Calculated properties

We ran r²SCAN+rVV10 on Cd3I5 (space group P-3m1, trigonal) and found that its density is 5.58 g/cm³, its formation energy with respect to competing phases is 14 meV/atom and its cohesion energy is 2.06 eV atom⁻¹.
When interstitial H (H_i) in Na4MgGa2SnO8 (space group P2/m, monoclinic) is calculated with the study of a defect in HSE06 (with r²SCAN+rVV10's lattice and size correction), the E_f(H_i⁺, EF = E_VBM) from HSE06 referenced to H2(g) is -1.58 eV.